Boltzmann equation in r²SCAN gives YMoB4 (space group Pbam) a r2SCAN BTE coherent share of κ_lat at room temperature of 0.67 %, a lattice thermal conductivity anisotropy ratio κ_max/κ_min at room temperature (BTE, r2SCAN) of 1.25, a lowest principal lattice thermal conductivity at room temperature from the phonon Boltzmann equation with r2SCAN force constants of 39.16 W m⁻¹ K⁻¹, a mean phonon Γ/ω (r2SCAN, 300 K) of 0.4 % and an isotropic average of the lattice thermal conductivity at room temperature at the r2SCAN level of 43.56 W m⁻¹ K⁻¹.
Boltzmann equation in r²SCAN+rVV10 gives zinc-blende ZnS a r2SCAN BTE coherent share of κ_lat at room temperature of 1.14 %, a lattice thermal conductivity anisotropy ratio κ_max/κ_min at room temperature (BTE, r2SCAN) of 1.00, a lowest principal lattice thermal conductivity at room temperature from the phonon Boltzmann equation with r2SCAN force constants of 38.61 W m⁻¹ K⁻¹, a mean ratio of phonon line width to phonon frequency at room temperature (DFT-BTE, r2SCAN) of 1.53 % and a direction-averaged lattice thermal conductivity κL at room temperature from dispersion-corrected r2SCAN of 38.6 W m⁻¹ K⁻¹. Experimentally, it has a thermal conductivity of 27.2 W/(m K) (298 K, multispectral-grade CVD).
Boltzmann equation in r²SCAN gives CdAlBiTe (space group R3m) a r2SCAN BTE coherent share of κ_lat at room temperature of 1.00 %, a lattice thermal conductivity anisotropy ratio κ_max/κ_min at room temperature (BTE, r2SCAN) of 1.15, a lowest principal lattice thermal conductivity at room temperature from the phonon Boltzmann equation with r2SCAN force constants of 6.10 W m⁻¹ K⁻¹, a mean ratio of phonon line width to phonon frequency at room temperature (DFT-BTE, r2SCAN) of 1.10 %, a r2SCAN BTE lattice thermal conductivity at room temperature, averaged over x, y and z of 6.71 W m⁻¹ K⁻¹ and a r2SCAN orientationally averaged lattice thermal conductivity κ_lat for 20 nm grains at room temperature of 1.7 W m⁻¹ K⁻¹.
Boltzmann equation in r²SCAN predicts that BaW2O6 (space group C2/m) has a r2SCAN BTE coherent share of κ_lat at room temperature of 3.18 %, a maximum-to-minimum directional phonon thermal conductivity ratio at room temperature from the r²SCAN functional of 2.36, a lattice thermal conductivity along the least conductive direction at room temperature (r2SCAN) of 2.81 W m⁻¹ K⁻¹, a mean phonon Γ/ω (r2SCAN, 300 K) of 1.8 % and a r2SCAN BTE lattice thermal conductivity at room temperature, averaged over x, y and z of 5.11 W m⁻¹ K⁻¹.
Boltzmann equation in r²SCAN+rVV10 gives Mg2TeS (space group I-42d) a r2SCAN BTE coherent share of κ_lat at room temperature of 1.38 %, a lattice thermal conductivity anisotropy ratio κ_max/κ_min at room temperature (BTE, r2SCAN) of 1.04, a lowest principal lattice thermal conductivity at room temperature from the phonon Boltzmann equation with r2SCAN force constants of 8.22 W m⁻¹ K⁻¹, a mean ratio of phonon line width to phonon frequency at room temperature (DFT-BTE, r2SCAN) of 0.85 % and a direction-averaged lattice thermal conductivity κL at room temperature from dispersion-corrected r2SCAN of 8.5 W m⁻¹ K⁻¹.
Boltzmann equation in r²SCAN predicts that M-GdTaO4 has a r2SCAN BTE coherent share of κ_lat at room temperature of 6.78 % and a mean ratio of phonon line width to phonon frequency at room temperature (DFT-BTE, r2SCAN) of 2.23 %.
Boltzmann equation in r²SCAN gives Zn2SnGeSb4 (space group I-4) a r2SCAN BTE coherent share of κ_lat at room temperature of 0.70 %, a lattice thermal conductivity anisotropy ratio κ_max/κ_min at room temperature (BTE, r2SCAN) of 1.00, a lowest principal lattice thermal conductivity at room temperature from the phonon Boltzmann equation with r2SCAN force constants of 12.81 W m⁻¹ K⁻¹, a mean ratio of phonon line width to phonon frequency at room temperature (DFT-BTE, r2SCAN) of 0.76 % and a r2SCAN BTE lattice thermal conductivity at room temperature, averaged over x, y and z of 12.84 W m⁻¹ K⁻¹.
Boltzmann equation in r²SCAN+rVV10 gives Mg4TeS3 (space group R3m) a r2SCAN BTE coherent share of κ_lat at room temperature of 1.45 %, a lattice thermal conductivity anisotropy ratio κ_max/κ_min at room temperature (BTE, r2SCAN) of 2.86, a lowest directional κL at room temperature (r2SCAN+vdW) of 5.23 W m⁻¹ K⁻¹, a mean ratio of phonon line width to phonon frequency at room temperature (DFT-BTE, r2SCAN) of 0.78 % and a r2SCAN BTE lattice thermal conductivity at room temperature, averaged over x, y and z of 11.72 W m⁻¹ K⁻¹.
Boltzmann equation in r²SCAN+rVV10 gives CuZnAuSiTe4 (space group I-4) a r2SCAN BTE coherent share of κ_lat at room temperature of 8.40 %, a lattice thermal conductivity anisotropy ratio κ_max/κ_min at room temperature (BTE, r2SCAN) of 1.42, a lowest principal lattice thermal conductivity at room temperature from the phonon Boltzmann equation with r2SCAN force constants of 0.82 W m⁻¹ K⁻¹, a mean ratio of phonon line width to phonon frequency at room temperature (DFT-BTE, r2SCAN) of 3.53 % and a r2SCAN BTE lattice thermal conductivity at room temperature, averaged over x, y and z of 1.05 W m⁻¹ K⁻¹.
Boltzmann equation in r²SCAN predicts that Sc2SiTe (space group R-3m) has a r2SCAN BTE coherent share of κ_lat at room temperature of 1.00 % and a mean ratio of phonon line width to phonon frequency at room temperature (DFT-BTE, r2SCAN) of 0.80 %.
Boltzmann equation in r²SCAN predicts that BaSiO3 (space group R-3m) has a r2SCAN BTE coherent share of κ_lat at room temperature of 15.21 %, a maximum-to-minimum directional phonon thermal conductivity ratio at room temperature from the r²SCAN functional of 1.77, a lattice thermal conductivity along the least conductive direction at room temperature (r2SCAN) of 3.32 W m⁻¹ K⁻¹, a mean phonon Γ/ω (r2SCAN, 300 K) of 5.4 % and a r2SCAN BTE lattice thermal conductivity at room temperature, averaged over x, y and z of 4.17 W m⁻¹ K⁻¹.
Boltzmann equation in r²SCAN predicts that Ba3Lu4O9 (space group R3) has a r2SCAN BTE coherent share of κ_lat at room temperature of 33.68 %, a lattice thermal conductivity anisotropy ratio κ_max/κ_min at room temperature (BTE, r2SCAN) of 1.10, a lowest principal lattice thermal conductivity at room temperature from the phonon Boltzmann equation with r2SCAN force constants of 1.48 W m⁻¹ K⁻¹, a mean phonon Γ/ω (r2SCAN, 300 K) of 5.9 % and a r2SCAN BTE lattice thermal conductivity at room temperature, averaged over x, y and z of 1.53 W m⁻¹ K⁻¹.
Boltzmann equation in r²SCAN gives Sr3SnN3 (space group R-3) a r2SCAN BTE coherent share of κ_lat at room temperature of 7.64 %, a lattice thermal conductivity anisotropy ratio κ_max/κ_min at room temperature (BTE, r2SCAN) of 1.16, a lowest principal lattice thermal conductivity at room temperature from the phonon Boltzmann equation with r2SCAN force constants of 3.14 W m⁻¹ K⁻¹, a mean ratio of phonon line width to phonon frequency at room temperature (DFT-BTE, r2SCAN) of 2.52 % and an isotropic average of the lattice thermal conductivity at room temperature at the r2SCAN level of 3.48 W m⁻¹ K⁻¹.
Boltzmann equation in r²SCAN gives orthorhombic YAlO3 a r2SCAN BTE coherent share of κ_lat at room temperature of 5.36 %, a maximum-to-minimum directional phonon thermal conductivity ratio at room temperature from the r²SCAN functional of 1.26, a lattice thermal conductivity along the least conductive direction at room temperature (r2SCAN) of 9.74 W m⁻¹ K⁻¹, a mean phonon Γ/ω (r2SCAN, 300 K) of 1.5 % and a r2SCAN BTE lattice thermal conductivity at room temperature, averaged over x, y and z of 11.29 W m⁻¹ K⁻¹. Experiment gives it a thermal conductivity of 11 W/(m K) (orthorhombic, single crystal, 300 K, undoped).
Boltzmann equation in r²SCAN gives otavite (CdCO3) a r2SCAN BTE coherent share of κ_lat at room temperature of 6.84 %, a maximum-to-minimum directional phonon thermal conductivity ratio at room temperature from the r²SCAN functional of 1.09, a lattice thermal conductivity along the least conductive direction at room temperature (r2SCAN) of 4.10 W m⁻¹ K⁻¹, a mean phonon Γ/ω (r2SCAN, 300 K) of 2.5 % and a r2SCAN BTE lattice thermal conductivity at room temperature, averaged over x, y and z of 4.36 W m⁻¹ K⁻¹.
Boltzmann equation in r²SCAN predicts that Cu2Ga2TeS3 (space group C2) has a r2SCAN BTE coherent share of κ_lat at room temperature of 1.48 %, a lattice thermal conductivity anisotropy ratio κ_max/κ_min at room temperature (BTE, r2SCAN) of 1.24, a lowest principal lattice thermal conductivity at room temperature from the phonon Boltzmann equation with r2SCAN force constants of 6.90 W m⁻¹ K⁻¹, a mean ratio of phonon line width to phonon frequency at room temperature (DFT-BTE, r2SCAN) of 2.68 % and a r2SCAN BTE lattice thermal conductivity at room temperature, averaged over x, y and z of 7.87 W m⁻¹ K⁻¹.
Boltzmann equation in r²SCAN gives Cd2OS (space group I-42d) a r2SCAN BTE coherent share of κ_lat at room temperature of 2.51 %, a lattice thermal conductivity anisotropy ratio κ_max/κ_min at room temperature (BTE, r2SCAN) of 1.09, a lowest principal lattice thermal conductivity at room temperature from the phonon Boltzmann equation with r2SCAN force constants of 4.87 W m⁻¹ K⁻¹, a mean ratio of phonon line width to phonon frequency at room temperature (DFT-BTE, r2SCAN) of 1.26 % and a r2SCAN BTE lattice thermal conductivity at room temperature, averaged over x, y and z of 5.18 W m⁻¹ K⁻¹.
Boltzmann equation in r²SCAN predicts that NaSr4B3N6 (space group Im-3m) has a r2SCAN BTE coherent share of κ_lat at room temperature of 7.81 %, a lattice thermal conductivity anisotropy ratio κ_max/κ_min at room temperature (BTE, r2SCAN) of 1.00, a lowest principal lattice thermal conductivity at room temperature from the phonon Boltzmann equation with r2SCAN force constants of 3.87 W m⁻¹ K⁻¹, a mean ratio of phonon line width to phonon frequency at room temperature (DFT-BTE, r2SCAN) of 3.50 % and an isotropic average of the lattice thermal conductivity at room temperature at the r2SCAN level of 3.87 W m⁻¹ K⁻¹.
Boltzmann equation in r²SCAN gives wollastonite (CaSiO3) (space group P-1) a r2SCAN BTE coherent share of κ_lat at room temperature of 13.11 %, a lattice thermal conductivity anisotropy ratio κ_max/κ_min at room temperature (BTE, r2SCAN) of 1.67, a lowest principal lattice thermal conductivity at room temperature from the phonon Boltzmann equation with r2SCAN force constants of 3.43 W m⁻¹ K⁻¹, a mean phonon Γ/ω (r2SCAN, 300 K) of 2.0 % and a r2SCAN BTE lattice thermal conductivity at room temperature, averaged over x, y and z of 4.62 W m⁻¹ K⁻¹. In the lab, it shows a thermal conductivity of 4.03 W/(m K) (wollastonite, polycrystal, 298 K, mineral aggregate, average over orientations).
Boltzmann equation in r²SCAN predicts that In4Sb3P (space group Pmm2) has a r2SCAN BTE coherent share of κ_lat at room temperature of 0.53 % and a mean ratio of phonon line width to phonon frequency at room temperature (DFT-BTE, r2SCAN) of 0.97 %.
Boltzmann equation in r²SCAN gives La2SnSe (space group I41/amd) a r2SCAN BTE coherent share of κ_lat at room temperature of 2.05 % and a mean ratio of phonon line width to phonon frequency at room temperature (DFT-BTE, r2SCAN) of 0.70 %.
Boltzmann equation in r²SCAN predicts that Ca3SnTe4 (space group P4/mmm) has a r2SCAN BTE coherent share of κ_lat at room temperature of 8.11 %, a lattice thermal conductivity anisotropy ratio κ_max/κ_min at room temperature (BTE, r2SCAN) of 2.05, a lowest principal lattice thermal conductivity at room temperature from the phonon Boltzmann equation with r2SCAN force constants of 1.29 W m⁻¹ K⁻¹, a mean ratio of phonon line width to phonon frequency at room temperature (DFT-BTE, r2SCAN) of 3.95 % and a r2SCAN BTE lattice thermal conductivity at room temperature, averaged over x, y and z of 2.20 W m⁻¹ K⁻¹.
Boltzmann equation in r²SCAN+rVV10 gives Be2Sn2As3P (space group C2) a r2SCAN BTE coherent share of κ_lat at room temperature of 0.12 %, a lattice thermal conductivity anisotropy ratio κ_max/κ_min at room temperature (BTE, r2SCAN) of 1.06, a lowest principal lattice thermal conductivity at room temperature from the phonon Boltzmann equation with r2SCAN force constants of 24.06 W m⁻¹ K⁻¹, a mean ratio of phonon line width to phonon frequency at room temperature (DFT-BTE, r2SCAN) of 0.40 % and a r2SCAN BTE lattice thermal conductivity at room temperature, averaged over x, y and z of 25.01 W m⁻¹ K⁻¹.
Boltzmann equation in r²SCAN+rVV10 gives Ca2Ge3O8 (space group C2/m) a r2SCAN BTE coherent share of κ_lat at room temperature of 5.57 %, a lattice thermal conductivity anisotropy ratio κ_max/κ_min at room temperature (BTE, r2SCAN) of 1.65, a lowest directional κL at room temperature (r2SCAN+vdW) of 6.87 W m⁻¹ K⁻¹, a mean ratio of phonon line width to phonon frequency at room temperature (DFT-BTE, r2SCAN) of 2.27 % and a r2SCAN BTE lattice thermal conductivity at room temperature, averaged over x, y and z of 8.54 W m⁻¹ K⁻¹.